Simulation summary

compound	space group	system	theory	calculated largest energy gap near the Fermi level [eV]	calculated E$_{gap}$ (HOMO-LUMO) [eV]
orthorhombic Pb$_6$SSe$_3$Te$_2$	Pmm2	Bi$_{Pb}$ (site 1 of 6), substitution level 1/24	HSE06	0.690	0.000